Computed values

1. aqueous [Co(C10H12N2O8)]⁻, octahedral, singlet, ligand bound by 2 amine N and 4 carboxyl O; ligand, in any protonation state: ethylenediaminetetraacetate: B3LYP-D4/C-PCM with 12 explicit outer waters average distance from cobalt to the coordinated carboxyl oxygen 1.913 Å, ⟨r(Co–N_amine)⟩ 1.946 Å, count of donated hydrogen bonds to outer-sphere water 0.00, no. of H-bonds accepted from outer H₂O 9